When CH3CH2CH2 adsorbed on Rh(211) is calculated with rev-vdW-DF2, the nearest surface Rh distance from adsorbate C is 2.10 Å, the nearest surface Rh distance from adsorbate H is 1.89 Å, the internal C-H bond length of the adsorbate is 1.17 Å and the maximum C–C bond distance in the adsorbate is 1.53 Å.
We ran ωB97M-V//ωB97X-D3(BJ) on the gas-phase reaction Hf(CH3O)3Cp + SiH(OSiH3)3 → Hf(Si(OSiH3)3)(CH3O)2Cp + CH3OH (second reactant: a molecular model of a hydride; surface modeled: silica) and found that its quantum tunnelling correction factor at 100 °C from the Eckart model for the highest transition state is 1.5, its quantum tunnelling correction factor at 200 °C from the Eckart model for the highest transition state is 1.3, its quantum tunnelling correction factor at 300 °C from the Eckart model for the highest transition state is 1.2 and its quantum tunnelling correction factor at 400 °C from the Eckart model for the highest transition state is 1.1.
When the etch step (*N)2(*NH)SiCl + HF(g) → (*N)2SiClF···*NH2 (HF adding across the Si-N back bond (to *NH)) on β-Si3N4(0001) with 6.0 NH2 and 6.0 NH per nm² (1.50 nm² cell) is calculated with transition-state theory on rev-vdW-DF2//r2SCAN+rVV10 (remark: r2SCAN+rVV10 missed its lab check on barriers), the log10(r/s⁻¹) for barrier crossing per vacant site from the gas at 1 Torr and 250 °C is -5.5, the log10(r/s⁻¹) for barrier crossing per vacant site from the gas at 1 Torr and 600 °C is -2.3, the log₁₀[k(25 °C)/s⁻¹] for reaction from the adsorbed complex is -12.9, the log₁₀[k(250 °C)/s⁻¹] for reaction from the adsorbed complex is -2.1 and the log₁₀[k(600 °C)/s⁻¹] for reaction from the adsorbed complex is 3.7.
When a Cl atom (bonded to Ir of the surface; one of 3 alike) of reacted GeCl4 (split into ClGe (on Ir) and 3 × Cl (on Ir)) on Ir(111), with a quarter layer of O in fcc hollows (2×2) (coverage 0.98 per nm²) is calculated with r2SCAN ΔSCF on r2SCAN+rVV10 geometries (remark: its lab check passed, but had no case like this; other products may be lower), the binding energy of the Cl 2p3/2 photoemission line (zero at the Fermi level, calibrated using one measured line) is 196.88 eV.
We ran r2SCAN+rVV10 on a vacuum-separated HfO2 (111) slab containing 5 cation planes and constructed from the non-centrosymmetric orthorhombic structure (space group Pca2_1) (polar axis c, at +3% biaxial strain, bare) (remark: not checked against measurements) and found that its effective coordination number in cation layer 1, counted from the positively polarized surface is 5.5, its effective coordination number in cation layer 2, counted from the positively polarized surface is 6.4, its effective coordination number in cation layer 3, counted from the positively polarized surface is 6.3, its effective coordination number in cation layer 4, counted from the positively polarized surface is 6.5 and its effective coordination number in cation layer 5, counted from the positively polarized surface is 5.5.
When Mg_i in anosovite-type Ta3N5 is calculated with r2SCAN, the Bader charge on Mg for defect charge state q = +2 is 1.73 e.
We ran ωB97M-V/C-PCM//B3LYP-D4 on HF2⁻-induced Si–Si cleavage of SiH2F-SiH3 in water (cluster model for Si) (3 further explicit waters, etchant at 1 mol/L, associative path) (remark: this method missed its lab check) and found that its ΔGRC relative to isolated reactants (T = 25 °C) is 24.6 kJ mol⁻¹, its ΔG of the first intermediate (adduct) vs. separated reactants at 25 °C is 5.5 kJ mol⁻¹, its relative Gibbs energy of TS2 (Si-Si cleavage, 25 °C, separated reactants = 0) is 65.8 kJ mol⁻¹, its G(INT2) − G(separated reactants) at 25 °C (bond broken, new group on the center) is 58.5 kJ mol⁻¹, its G_rel of intermediate 3 (bond cleaved, new substituent on the central atom, 25 °C, zero at isolated reactants) is 49.7 kJ mol⁻¹ and its ΔG(separated reactants → product complex) at 25 °C is -118.4 kJ mol⁻¹.
We ran rev-vdW-DF2 on the F-transfer step from adsorbed SiHF3 to the W(110) surface, SiHF3* → SiHF2* + F* (remark: it probably has a faster way to split; the saddle is mainly another motion than the bond's breaking) and found that its Si–F distance in the transition state, breaking bond is 1.64 Å, its modulus of the imaginary harmonic frequency of the transition structure on a rigid slab is 106 cm-1, its net adsorbate charge at the transition state from Bader analysis is -0.35 e and its zero-point energy correction to the forward activation energy is -0.03 eV.
We ran HSE06 on r2SCAN+rVV10 geometries on Sn-substituted Pbcn HfO2 (6.25% of cation sites) containing uncompensated O-site vacancies on 3.12% of O sites (stress-free, one quasi-random Hf30Sn2O62 cell) (remark: not checked against measurements) and found that its theoretical Eg (counting any defect levels) is 4.29 eV.
We ran HSE06-D3(BJ)//r2SCAN+rVV10 on the reaction AlH* + F* + H2(g) → AlH2* + HF(g) at a top Al atom (originally bonded to 5 F) on (01-12) surface of α-AlF3 at its pentacoordinate site (1.92 nm² cell) (remark: not checked against measurements; a state may be metastable) and found that its ΔE_rxn for the ligand-uptake step is 2.06 eV.
When the gas-phase ion-pair formation e⁻ + GeH3(OiPr) → GeH3⁻ + OiPr⁺ (rearranged) + e⁻ is calculated with CCSD(T)//ωB97X-D3(BJ) (remark: not checked against measurements), the 0 K thermochemical threshold energy is 7.90 eV.
When BH2 adsorbed on Ru(0001) precovered with 2.5 acac per nm² (1.59 nm² cell, acac: acetylacetonate) is calculated with RPBE//rev-vdW-DF2 (remark: the same calculation in rev-vdW-DF2 missed its lab check on clean surfaces; the clean surface's cell may differ in width), the coverage-induced change in adsorption energy from the clean surface (positive if weaker) is 0.25 eV.
When AlMe2Cl adsorbed on bare TiN(111), ending in Ti (coverage 1.08 per nm², intact) is calculated with vdW-DF2 (remark: the same calculation in r2SCAN+rVV10 missed its lab check; the program warned about an electronic state; may include a change of the slab's magnetic state; counts from the monomer, though the vapour can be largely dimers; at best metastable, as a reacted form is lower in r2SCAN+rVV10), the adsorption energy, defined as E(adsorbate/surface) − E(surface) − E(free adsorbate) is -1.32 eV.
We ran B3LYP-D4/C-PCM on the second intermediate in the aqueous cleavage of the Si-Si bond of SiH2(SiH3)-SiH3 (a cluster model of silicon) by NH2O⁻ (3 further explicit waters, etchant at 1 mol/L, associative path; at this point: with the bond broken and a new group on the center) and found that its Si–Si(leaving group) distance is 3.650 Å, its Si–O distance to the incoming group is 1.700 Å and its angle of the new bond relative to the bond to the leaving group is 162 degrees.
We ran ωB97M-V//PBE0-D3(BJ) on the gas-phase reaction AlMeCl2(py) → AlMeCl2 + pyridine (py: pyridine) (remark: this method missed its lab check) and found that its BDE_298 is 145.5 kJ mol⁻¹, its ΔGr at 298 K and 1 bar is 96 kJ mol⁻¹, its ΔGr at 500 K and 1 bar is 61 kJ mol⁻¹ and its ΔGr at 700 K and 1 bar is 27 kJ mol⁻¹.
When a Ga atom (bonded to 4 O; 3.69 Å from the defect) at an O vacancy holding one H (charge +1; as H on metal; the missing O was bonded to 3 In and 1 Zn; nearest metals In at 1.8 Å, In at 2.5 Å, In at 2.8 Å, In at 2.9 Å and Zn at 3.0 Å) in reduced-density amorphous InGaZnO4 (ρ = 5.53 g cm⁻³) is calculated with LAK on r2SCAN geometries (remark: such values missed their lab check; a learned potential made the glass), the ⁷¹Ga quadrupole coupling C_Q (eQV_zz/h) is 23.7 MHz.
When Al-doped ferroelectric orthorhombic HfO2 (Pca2_1, 12.5% of cation sites) with charge-compensating vacancies on 3.12% of the O sites and the dopants successively filling adjacent cation planes perpendicular to the a axis (stress-free, Hf28Al4O62 cell, single domain, axis 1 the long one and 3 along the polarization as counted from fluorite) is calculated with r2SCAN (remark: not checked against measurements; the polar phase is strongly distorted), the piezoelectric stress constant e33 is -2.03 C/m², the piezoelectric stress constant e31 is -2.52 C/m², the piezoelectric stress constant e32 is -1.44 C/m², the piezoelectric stress constant e15 is -0.31 C/m² and the piezoelectric stress constant e24 is 0.50 C/m².
We ran r2SCAN+rVV10 on the short-circuited Re(0001)/Pca2_1-Hf0.5Zr0.5O2(001)/Re(0001) heterostructure (8 cation planes thick, ordered alloy, hcp Re strained to fit the film, abrupt single-domain model, polarization counted from cubic fluorite) (remark: not checked against measurements) and found that its bulk-averaged out-of-plane polar cation–anion offset Δz_bulk is 0.29 Å.
We ran ωB97X-D3(BJ) on gaseous PHF2⁻ (doublet, anion of: difluorophosphine) (remark: the ion is at best metastable) and found that its P–H separation is 1.420 Å, its P–F interatomic distance (central atom to ligand) is 1.817 Å, its fluorine–phosphorus–fluorine angle is 169 degrees and its bond angle ∠(F–P–H) is 84 degrees.
When a system of two uncharged Rh atoms in free space (lowest electronic state found, relative to the separate atoms) is calculated with scalar-relativistic r2SCAN (remark: not checked against measurements), the two-body interaction energy at 1.4 Å separation is 25.35 eV, the two-body interaction energy at 1.5 Å separation is 14.17 eV, the two-body interaction energy at 1.6 Å separation is 7.071 eV, the two-body interaction energy at 1.8 Å separation is 0.316 eV, the two-body interaction energy at 2 Å separation is -1.970 eV and the two-body interaction energy at 2.2 Å separation is -2.475 eV.
When an H atom (neighbours In at 1.85 Å (which has 4 O), Zn at 1.91 Å (4 O); nearest O at 2.56 and 2.57 Å) at interstitial H (charge -1; as H on metal; nearest metals In at 1.9 Å, Zn at 1.9 Å, Zn at 3.0 Å, In at 3.1 Å and In at 3.3 Å) in a-InGaZnO (In:Ga:Zn = 5:1:6) is calculated with HSE06 on r2SCAN geometries (remark: such values missed their lab check, which had only other elements; a learned potential made the glass; usually not the lowest form at this charge), the ²H quadrupolar coupling constant (C_Q) is 0.049 MHz and the EFG asymmetry parameter η is 0.28.
When an In atom (neighbours O at 2.06, 2.08, 2.11 and 2.32 Å; H at 1.85 Å; nearest metal Ga at 3.14 Å; 1.84 Å from the defect) at an O vacancy holding one H (charge -1; as H on metal; the missing O was bonded to 4 In; nearest metals In at 1.9 Å, In at 2.4 Å, In at 2.7 Å, In at 2.9 Å and In at 3.5 Å) in a-InGaZnO (In:Ga:Zn = 2:1:1) is calculated with HSE06 ΔSCF on r2SCAN geometries (remark: not checked against measurements; a learned potential made the glass; it may ionize in a larger cell; metals trap two of the electrons, and in HSE06 such forms are almost never as stable as charge +1; without the cell's charged background, about 0.2 eV higher per unit of positive charge), the In 3d chemical shift in binding energy, referenced to the average of all In sites in the defect-free film is 0.16 eV.
We ran HSE06 on Cl_Se defect in a free-standing 1T-ZrSe2 monolayer (remark: a carrier spreads over the cell; such sites, shapes and spins missed their lab check) and found that its total spin moment, charge state 0 is 1 Bohr magnetons, its shortest Cl–Zr bond length, charge state 0 is 2.74 Å and its Bader charge on Cl (q = 0) is -0.75 e.
We ran r2SCAN on an In atom (neighbours O at 2.11, 2.16, 2.17, 2.34, 2.35 and 2.43 Å; nearest metal Zn at 2.99 Å; 4.33 Å from the defect) at an O vacancy (charge +1; the missing O was bonded to 3 In; nearest metals In at 1.9 Å, In at 2.2 Å, In at 2.9 Å, Zn at 3.1 Å and Zn at 3.2 Å) in amorphous indium zinc oxide with an atomic In:Zn ratio of 1:5 (remark: not checked against measurements; a learned potential made the glass; it may ionize in a larger cell; this method's Ga and In couplings were 30 to 70% too small in two measured radicals; the isotropic part lacks core polarization; this form is never the stable one in HSE06) and found that its isotropic hyperfine constant A_iso of ¹¹⁵In is 102 MHz, its smallest-magnitude principal value of the ¹¹⁵In hyperfine tensor is 100 MHz, its principal hyperfine parameter Aii of ¹¹⁵In (second largest in magnitude) is 101 MHz and its ¹¹⁵In HFCC (largest-magnitude principal component) is 106 MHz.